First-principles data

Mo3TaSi2Ge6 (Pm), neutral V_Mo (next to 7 Ge and 2 Si), 24-atom cell
functional: HSE06 hybrid DFT
DOS near EF (about ±0.4 eV): 0.230 states/eV per atom